First-principles data

[r2SCAN] PbGeTa2S4 in P-3m1: ρ = 7.70 g/cm3, atomization energy per atom = 5.19 eV atom⁻¹, D(EF) = 0.302 per eV per atom
[r2SCAN] Co3NiN in Pm-3m: ρ = 8.17 g/cm3, formation energy with respect to competing phases = 97 meV atom⁻¹, atomization energy per atom = 4.65 eV atom⁻¹, D(EF) = 0.99 per eV per atom